First-principles data

Formula  Space group  Theory  Result
CsRbSi2 (cesium rubidium silicide)  #15  r2SCAN+rVV10  net moment 0.00 μB per atom
Os4HgSb12  Im-3  r²SCAN  density 9.66 g/cm³; energy above competing phases 72 meV/atom; cohesive energy 3.67 eV/atom; states at Fermi level 1.02 per eV per atom